{"compound": "SrTiO₃ (amorphous)", "system": "reaction Ti-O + HCl → Ti-Cl + H-O of one molecule with one Ti-O bond, at one 2.12 Å bond picked as typical, with the attacked Ti bonded to 5 O, and the leaving O to 2 Ti and 2 Sr at angles of 97°, 100° and 134° to the bond, before the molecule comes", "method": "r2SCAN+rVV10", "remark": "a learned potential made the glass", "Bader effective charge of the Ti being attacked [e]": 2.23, "atoms-in-molecules (AIM) net charge of the leaving oxygen [e]": -1.32}